{"compound": "hexagonal FeTiAsSe2", "space_group": "P6_3/mmc, No. 194", "method": "r2SCAN+rVV10", "maximum atomic magnetic moment μ_max [Bohr magnetons]": 1.26, "saturation magnetic polarisation J_s [T]": 0.23, "Fermi-level spin polarization magnitude [%]": 41, "magnetic energy difference ΔE = E_other − E_FM (lowest-energy other order) [meV per magnetic atom]": 10}
{"compound": "rhombohedral Ba6Tc5O18", "space_group": "R-3m, No. 166", "method": "PBEsol", "bulk modulus B [GPa]": 141}